With DD-r²SCANH, we obtain for NiAs-type MgS in P63/mmc a calculated band gap E<sub>g</sub> of 5.3 eV.

Calculations on Cu2CdSnSe2S2 in C2 with HSE06 yield a calculated band gap E<sub>g</sub> of 0.9 eV.